| formula | symmetry | functional | cell volume per atom [A^3/atom] |
|---|---|---|---|
| O9Ru2Si2 | Cm | r2SCAN+rVV10 | 12.4 |